Formula	Symmetry	Functional	Volume [Å³ per atom]
TiHfSr2O6	I4/m	GGA-PBEsol	12.6
Al3Ni2Co	P-3m1	GGA-PBE	12.0
MgY2NiAg	Cmmm	GGA-PBEsol	21.5
WTi3CN	C2	GGA-PBE	12.9